Computed values

* non-crystalline In-Zn oxide of metal composition In:Zn = 1:3, O atom (neighbours Zn at 1.94 Å (which has 3 O), Zn at 2.01 Å (4 O), Zn at 2.02 Å (4 O), Zn at 2.15 Å (4 O); 1.52 Å from the defect) at an O vacancy (charge +2; the missing O was bonded to 4 Zn; nearest metals Zn at 1.8 Å, Zn at 1.9 Å, Zn at 2.0 Å, Zn at 2.1 Å and Zn at 3.0 Å), 1 eV broadening, energy scale calibrated to ZnO's measured peak: r2SCAN with half a core hole (remark: such values missed their lab check; a learned potential made the glass) onset of the O K-edge absorption (where the cross-section reaches 0.25 Mb) 531.56 eV, centroid of the O K-edge absorption (over 528 to 548 eV) 538.56 eV, peak energy of the O K-edge absorption (1st of 3 peaks) 533.6 eV, peak energy of the O K-edge absorption (2nd of 3 peaks) 535.9 eV, peak energy of the O K-edge absorption (3rd of 3 peaks) 542.8 eV
* amorphous In-Ga-Zn-O (In:Ga:Zn = 1:3:6), O atom (bonded to 2 Ga and 1 Zn at 1.83 to 2.36 Å), defect-free, quenched sample 5: HSE06 on r2SCAN geometries (remark: such values missed their lab check; a learned potential made the glass) quadrupole coupling C_Q of ¹⁷O 6.44 MHz